First-principles data

BaPdSb (P63/mmc) | r2SCAN+rVV10 | colour CIELAB (L*): 75 | colour CIELAB (a*): -4 | colour CIELAB (b*): 14 | colour CIELAB (C*): 15
Rb3NaMn2Cl8 (P-3m1) | r2SCAN+U+rVV10 | distance to the next valence band of its spin: 0.01 eV
CsK2RhO4 (I-42m) | r2SCAN + SOC | r2SCAN gap with the coupling: 1.13 eV
Ba4CeV3O12 (Im-3m) | r2SCAN+U | electron density of states mass: 6.6 m_e | effective density of conduction states at 300 K: 4.3e+20 per cm³ | distance to the next conduction band of its spin: 0.00 eV | distance to the conduction bottom of the other spin: 0.22 eV | hole mass: 4.0 m_e | hole density of states mass: 5.7 m_e
La3Ag4Al4 (Immm) | DFT (r2SCAN) | resistivity times mean free path along worst axis: 31.0 ×10⁻¹⁶ Ω m²
Sc3Te2Se2 (C2/m) | r2SCAN+rVV10 | mean Bader charge (Sc): 1.68 e | mean Bader charge (Te): -1.25 e | mean Bader charge (Se): -1.27 e
RbKSiOSeS (P-1) | hybrid DFT (HSE06) | theoretical band gap: 4.08 eV
Cs2Ce2CrSe6 (C2/m) | r2SCAN+rVV10 | theoretical band gap: 0.00 eV